compound  case  method  remark  result
amorphous In-Ga-Zn oxide (In:Ga:Zn = 3:1:1)  Zn atom (bonded to 4 O; 3.98 Å from the defect) at an O vacancy holding one H (charge -1; as H on metal; the missing O was bonded to 2 In, 1 Ga and 1 Zn; nearest metals Zn at 2.0 Å, Ga at 2.1 Å, In at 2.3 Å, In at 2.5 Å and In at 3.2 Å)  LAK on r2SCAN geometries  such values missed their lab check; a learned potential made the glass; it may ionize in a larger cell; metals trap two of the electrons, and in HSE06 such forms are almost never as stable as charge +1  C_Q(⁶⁷Zn) 8.5 MHz
amorphous In-Zn-O with In:Zn = 1:3  Zn atom (bonded to 3 O and 1 H; to 4 O without the defect; 1.68 Å from the defect) at an O vacancy with one H 3.7 Å away (charge -1; as H on metal; the missing O was bonded to 4 Zn; the metals nearest to the vacant site are Zn at 1.3 Å, Zn at 1.7 Å, Zn at 1.7 Å, Zn at 2.8 Å and In at 3.3 Å)  LAK on r2SCAN geometries  such values missed their lab check; a learned potential made the glass; it may ionize in a larger cell; metals trap two of the electrons, and in HSE06 such forms are almost never as stable as charge +1; includes a lasting rearrangement of the glass  C_Q(⁶⁷Zn) 10.2 MHz
amorphous In-Zn oxide (In:Zn = 1:2)  Zn atom (neighbours O at 1.89, 1.96, 1.99 and 2.00 Å; nearest metal Zn at 2.92 Å; 2.22 Å from the defect) at an O vacancy (charge +2; the missing O was bonded to 2 In and 2 Zn; nearest metals Zn at 2.2 Å, In at 2.5 Å, In at 2.6 Å, Zn at 2.7 Å and Zn at 3.1 Å)  HSE06 on r2SCAN geometries  such values missed their lab check; a learned potential made the glass  C_Q(⁶⁷Zn) 22.5 MHz; ηQ 0.58
amorphous Ga-Zn-O with Ga:Zn = 1:2  Zn atom (bonded to 4 O; 3.91 Å from the defect) at interstitial H (charge +1; as a hydroxyl; nearest metals Ga at 2.3 Å, Zn at 2.4 Å, Ga at 2.4 Å, Ga at 2.6 Å and Zn at 2.7 Å)  HSE06 on r2SCAN geometries  such values missed their lab check; a learned potential made the glass  C_Q(⁶⁷Zn) 43.1 MHz
amorphous indium gallium zinc oxide with an atomic ratio of In:Ga:Zn = 1:1:4  Zn atom (bonded to 4 O; 3.60 Å from the defect) at an O vacancy with one H 2.9 Å away (charge -1; as H on metal; the missing O was bonded to 4 Zn; the metals nearest to the vacant site are Zn at 1.1 Å, Zn at 1.6 Å, Zn at 2.2 Å, Zn at 3.2 Å and Zn at 3.3 Å)  r2SCAN  such values missed their lab check; a learned potential made the glass; metals trap two of the electrons, and in HSE06 such forms are almost never as stable as charge +1; includes a lasting rearrangement of the glass; the sign means little, as η is near 1  C_Q(⁶⁷Zn) 27.7 MHz; ηQ 0.95
amorphous In-Zn-O with In:Zn = 1:5  Zn atom (bonded to 4 O; 3.56 Å from the defect) at an O vacancy (charge +2; the missing O was bonded to 4 Zn; nearest metals Zn at 2.2 Å, Zn at 2.2 Å, Zn at 2.3 Å, Zn at 2.6 Å and In at 2.9 Å)  r2SCAN  such values missed their lab check; a learned potential made the glass  C_Q(⁶⁷Zn) -16.4 MHz; ηQ 0.79
amorphous Ga-Zn-O with Ga:Zn = 5:1  Zn atom (bonded to 4 O; to 3 O without the defect; 2.50 Å from the defect) at interstitial H (charge +1; as a hydroxyl; nearest metals Ga at 2.4 Å, Zn at 2.5 Å, Zn at 2.5 Å, Ga at 2.6 Å and Ga at 2.8 Å)  LAK on r2SCAN geometries  such values missed their lab check; a learned potential made the glass  C_Q(⁶⁷Zn) 25.5 MHz
amorphous In-Zn oxide (In:Zn = 2:1)  Zn atom (neighbours O at 1.97, 1.98 and 2.01 Å; H at 1.78 Å; nearest metal Zn at 3.00 Å; 1.78 Å from the defect) at an O vacancy with one H 2.7 Å away (charge -1; as H on metal; the missing O was bonded to 3 In and 1 Zn; the metals nearest to the vacant site are In at 1.5 Å, In at 2.1 Å, Zn at 2.2 Å, In at 2.4 Å and In at 3.7 Å)  LAK on r2SCAN geometries  such values missed their lab check; a learned potential made the glass; it may ionize in a larger cell; metals trap two of the electrons, and in HSE06 such forms are almost never as stable as charge +1  C_Q(⁶⁷Zn) 23.6 MHz; ηQ 0.42
amorphous indium gallium zinc oxide with an atomic ratio of In:Ga:Zn = 1:3:2  Zn atom (with a share of the trapped electrons; neighbours O at 1.99, 2.00 and 2.11 Å; nearest metal Ga at 2.37 Å; 1.74 Å from the defect) at an O vacancy holding one H (charge -1; as H on metal; the missing O was bonded to 2 Ga and 1 Zn; nearest metals Ga at 1.6 Å, Zn at 1.7 Å, Ga at 1.9 Å, Ga at 2.9 Å and Zn at 3.4 Å)  r2SCAN  such values missed their lab check; a learned potential made the glass; it may ionize in a larger cell; metals trap two of the electrons, and in HSE06 such forms are almost never as stable as charge +1  C_Q(⁶⁷Zn) 13.1 MHz; ηQ 0.61
amorphous indium gallium zinc oxide with an atomic ratio of In:Ga:Zn = 1:4:1  Zn atom (with a share of the trapped electrons; neighbours O at 1.96, 1.99 and 2.04 Å; nearest metal Ga at 2.39 Å; 4.61 Å from the defect) at an O vacancy holding one H (charge -1; as H on metal; the missing O was bonded to 1 In, 1 Ga and 2 Zn; nearest metals Zn at 1.9 Å, Zn at 2.0 Å, Ga at 2.2 Å, In at 2.2 Å and Ga at 3.4 Å)  LAK on r2SCAN geometries  such values missed their lab check; a learned potential made the glass; metals trap two of the electrons, and in HSE06 such forms are almost never as stable as charge +1; includes a lasting rearrangement of the glass  C_Q(⁶⁷Zn) 12.3 MHz; ηQ 0.48
amorphous Ga-Zn-O with Ga:Zn = 1:5  Zn atom (bonded to 4 O at 1.87 to 2.11 Å), defect-free, melt-quenched sample 5  r2SCAN  such values missed their lab check; a learned potential made the glass  C_Q(⁶⁷Zn) 24.6 MHz; ηQ 0.59
amorphous In-Ga-Zn oxide (In:Ga:Zn = 5:1:6)  Zn atom (bonded to 4 O; 3.66 Å from the defect) at interstitial H (charge -1; as a hydroxyl; nearest metals Zn at 2.5 Å, Zn at 2.6 Å, Ga at 2.6 Å, Zn at 2.7 Å and Zn at 3.0 Å)  HSE06 on r2SCAN geometries  such values missed their lab check; a learned potential made the glass; it may ionize in a larger cell; metals trap two of the electrons, and in HSE06 such forms are almost never as stable as charge +1; includes a lasting rearrangement of the glass  C_Q(⁶⁷Zn) 25.2 MHz
amorphous indium gallium zinc oxide with an atomic ratio of In:Ga:Zn = 2:1:3  Zn atom (bonded to 4 O; to 5 O without the defect; 2.82 Å from the defect) at interstitial H (charge -1; as a hydroxyl; nearest metals Zn at 2.5 Å, In at 2.7 Å, Zn at 2.7 Å, Zn at 2.8 Å and In at 3.1 Å)  HSE06 on r2SCAN geometries  such values missed their lab check; a learned potential made the glass; metals trap two of the electrons, and in HSE06 such forms are almost never as stable as charge +1; includes a lasting rearrangement of the glass  C_Q(⁶⁷Zn) -25.4 MHz
amorphous Ga-Zn-O with Ga:Zn = 2:1  Zn atom (bonded to 4 O at 1.95 to 2.03 Å), defect-free, melt-quenched sample 7  HSE06 on r2SCAN geometries  such values missed their lab check; a learned potential made the glass  C_Q(⁶⁷Zn) 36.5 MHz
amorphous Ga-Zn-O with Ga:Zn = 1:1  Zn atom (bonded to 3 O; to 4 O without the defect; 1.84 Å from the defect) at an O vacancy with one H 3.9 Å away (charge -1; as H on metal; the missing O was bonded to 3 Ga; the metals nearest to the vacant site are Ga at 1.3 Å, Ga at 1.5 Å, Zn at 1.8 Å, Zn at 3.2 Å and Zn at 3.3 Å)  LAK on r2SCAN geometries  such values missed their lab check; a learned potential made the glass; metals trap two of the electrons  C_Q(⁶⁷Zn) 23.1 MHz
InGaZnO4 in the amorphous state  Zn atom (bonded to 4 O; 3.90 Å from the defect) (the lower in coupling of 2 such) at an O vacancy holding one H (charge -1; as H on metal; the missing O was bonded to 2 In, 1 Ga and 1 Zn; nearest metals In at 1.8 Å, Zn at 1.9 Å, Ga at 2.3 Å, In at 2.6 Å and Zn at 3.0 Å)  r2SCAN  such values missed their lab check; a learned potential made the glass; it may ionize in a larger cell; metals trap two of the electrons, and in HSE06 such forms are almost never as stable as charge +1; the sign means little, as η is near 1  C_Q(⁶⁷Zn) -22.3 MHz; ηQ 0.96